Calculated properties

PBEsol gives the band of the O-H stretch of hydrogen-bonded OH bonded to Si (one mode per cell) at the reacting site after the step O-HfCl3* + MeOH → O-HfCl2(OMe)* + HCl (earlier: HfCl4 binds at O-H and loses Cl as HCl) on α-cristobalite SiO2(101) slab bearing 4.9 single silanols (≡Si-OH) per square nanometer of surface (1.6 nm² surface cell) (remark: the product may have lower forms) a mean length of the stretching bonds of 1.000 Å.